First-principles data

An ordered monolayer of the phosphonic acid C4H11O3P (R-PO(OH)2 → RPO3* + H2, R = butyl) on bare Pt(111) substrate (3.75 molecules per nm², 1 per cell) was studied in optB88-vdW on rev-vdW-DF2 geometries (remark: not checked against measurements; noisy by about 0.05 eV), where its Φ_bare equals 6.00 eV.
NH adsorbed on the θ-phase CuAl2 (101) surface, Al/Cu-terminated (1.41 nm² cell) was studied in RPBE//rev-vdW-DF2 (remark: not checked against measurements; the surface itself rearranges), where its average formation energy per adsorbed species at 10.7 per square nanometre, relative to NH3 and H2 in the gas phase equals -0.24 eV and its average formation energy per adsorbed species at 12.8 per square nanometre, relative to NH3 and H2 in the gas phase equals -0.20 eV.
Within PBEsol on HSE06 geometries, a H–F defect pair (H_i–F_O) in cubic yttrium oxide (charge -1, spin 1/2, about C1 symmetry, nucleus: Y with 6 O at 2.25 to 2.38 Å, 3.75 Å from the atom with the most spin) (remark: hardly checked against measurements for such a metal; the orbital term is left out, and may be large; the isotropic part lacks core polarization) is found to have a ⁸⁹Y isotropic hyperfine coupling constant of -22.6 MHz and an Y-89 axial HFCC b (A∥ = a_iso + 2b) of -2.46 MHz.
B on Si's site next to Ge on Si's site in α-quartz SiO2 (space group P3221) (net spin 1 μB at charge -2 and 0 μB at charge -3, in a metastable form at charge -2) was studied in HISS (remark: it has rearranged away from the named sites; one charge is never the lowest (negative U); the pair isn't bound at some charges; an unsure charge correction; such barriers missed their lab check, and real ones can be far lower), where its classical electron trapping barrier from configuration-coordinate potential energy curves, defect charge -2 before capture equals 0.26 eV and its Marcus-theory energy barrier to electron capture, initial charge -2 equals 0.32 eV.
Within HSE06 hybrid DFT, Sc at the Ge position in rutile germanium dioxide (space group P42/mnm) (charge 0, spin 1/2, about Cs symmetry) is found to have a spin population summed over all Ge atoms of -0.02 electrons, a spin population summed over all O atoms of 1.03 electrons and a spin population summed over all Sc atoms of -0.01 electrons.
Within HSE06 on r2SCAN geometries, an O atom (bonded to 1 In, 2 Ga and 1 Zn; to 1 In, 1 Ga and 1 Zn without the defect; 3.13 Å from the defect) at an O vacancy (charge 0; the missing O was bonded to 3 Ga; nearest metals Ga at 1.5 Å, Ga at 1.6 Å, Ga at 2.6 Å, Ga at 3.5 Å and Zn at 3.5 Å) in amorphous In-Ga-Zn-O (In:Ga:Zn = 1:4:1) (remark: such values missed their lab check; a learned potential made the glass) is found to have a ¹⁷O quadrupole coupling C_Q (eQV_zz/h) of 2.57 MHz.
Within r2SCAN on HSE06 geometries, a Ti–Sr defect pair (Ti_Hf–Sr_Hf) in HZO (space group Pc) (polar orthorhombic phase, Hf and Zr in alternate (001) planes, charge -1, spin 1/2, about C1 symmetry, nucleus: Ti with 6 O at 1.77 to 2.22 Å, part of the defect, 3.87 Å from the atom with the most spin) (remark: not checked against measurements; this charge is never the stable one) is found to have a ⁴⁷Ti quadrupolar coupling constant of -35.3 MHz.
a 6-layer stack of MoS2 in AbA BcB CaC AbA CaC BcB stacking (sites lettered from the bottom, anions in capitals) was studied in rev-vdW-DF2 (remark: not checked against measurements), where its Δz between the facing atomic planes of layers 1 and 2 (bottom layer = 1) equals 3.016 Å, its Δz between the facing atomic planes of layers 2 and 3 (bottom layer = 1) equals 3.015 Å, its Δz between the facing atomic planes of layers 3 and 4 (bottom layer = 1) equals 3.015 Å, its Δz between the facing atomic planes of layers 4 and 5 (bottom layer = 1) equals 3.015 Å and its Δz between the facing atomic planes of layers 5 and 6 (bottom layer = 1) equals 3.016 Å.
Within HSE06 on r2SCAN geometries, an O atom (bonded to 2 In and 1 Ga; 3.11 Å from the defect) at an O vacancy holding one H (charge -1; as H on metal; the missing O was bonded to 2 In and 2 Zn; nearest metals Zn at 1.8 Å, Zn at 1.9 Å, In at 2.1 Å, In at 2.6 Å and Zn at 3.7 Å) in amorphous In-Ga-Zn-O (In:Ga:Zn = 3:1:1) (remark: such values missed their lab check; a learned potential made the glass; it may ionize in a larger cell; metals trap two of the electrons, and in HSE06 such forms are almost never as stable as charge +1) is found to have a ¹⁷O quadrupole coupling C_Q (eQV_zz/h) of 4.06 MHz.
A N–Sc defect pair (N_i–Sc_Al) in wurtzite aluminum nitride (charge +2, spin 1/2, about Cs symmetry, nucleus: Al with 4 N at 1.86 to 1.92 Å, 3.37 Å from the atom with the most spin, mean of 2 alike) was studied in HSE06 hybrid DFT (remark: the isotropic part lacks core polarization), where its isotropic component of the aluminum-27 hyperfine interaction equals 2.30 MHz and its ²⁷Al anisotropic hyperfine constant b (A∥ = a + 2b) equals 0.37 MHz.
AlN (wurtzite), Y content 33.3% of cation sites ((0001) film at +2% biaxial strain, one quasi-random Al32Y16N48 cell, lowest unconstrained path found for polarization reversal in 48 formula units) was studied in DFT-LDA (remark: not checked against measurements), where its barrier height for polarization switching equals 39.0 meV per formula unit.
Within r2SCAN meta-GGA, a H–F defect pair (H_i–F_O) in rhombohedral perovskite lanthanum aluminate (charge 0, atom: Al with 1 H at 1.80 Å, 5 O at 1.85 to 1.97 Å and 1 F at 2.41 Å, 1.8 Å from the defect) is found to have a ground-state q_Bader(Al) of 2.50 e and a change in Al Bader charge relative to the perfect crystal of -0.02 e.
A Sn–Mg defect pair (Sn_Hf–Mg_Hf) in monoclinic hafnium oxide (space group P21/c) (in its lowest form at each charge) was studied in DD-r2SCAN (remark: the pair may not be bound; not checked against measurements), where its lowest principal value of the elastic dipole tensor for q = -4, E_F = E_VBM (positive = expansive) equals 14.7 eV, its middle eigenvalue of the elastic dipole tensor, charge state -4, E_F at the valence band maximum (positive for lattice expansion) equals 20.1 eV and its highest elastic dipole principal value for the defect with charge -4, Fermi level at the top of the valence band (expansion positive) equals 40.3 eV.
the aqueous cleavage of the Si-O bond of SiF3-OSiH3 (a cluster model of SiO2) by H3PO4 (1 further explicit water, etchant at 1 mol/L, associative path) was studied in LC-ωPBE-D3(BJ)/SMD//B3LYP-D4 (remark: this method missed its lab check; in ωB97M-V/SMD it lies below a neighboring minimum, so is no barrier from that side), where its relative Gibbs energy of TS1 (Si-O formation, 25 °C, separated reactants taken as zero) equals 24.6 kJ/mol and its free energy of the H-transfer transition state TS3 relative to the isolated reactants at 25 °C equals 26.7 kJ/mol.
V_O + N near the GeO2/Ge(001) interface (0.4 Å into the amorphous GeO2 from interface 1) was studied in HISS (remark: one site in one model; shallow levels aren't counted), where its q(E_F = E_VBM), Ge equals 1 e and its defect charge state with the Fermi level at the Ge conduction band edge equals -1 e.
Within r2SCAN+rVV10, a surface O atom (bonded to H and Ga; accepting an H bond from O, donating an H bond to O; 0.1 Å below the adsorbate-free surface's top heavy atom; one of 2 alike) beside the adsorbed product of the step O-H* + ZnEt2 → O-ZnEt* + C2H6 on GaN(0001), with OH on three in four of the top Ga atoms and H2O on the rest (coverage 0.95 per nm²) (remark: the slab has an unscreened polarization field; the surface is metastable, as it has a lower form; the product may have lower forms) is found to have a r(O-H) of 0.97 Å, a r(O-Ga) of 1.85 Å, a H···O distance of the donated hydrogen bond of 2.28 Å and a H-to-acceptor distance in the hydrogen bond received from oxygen of 1.56 Å.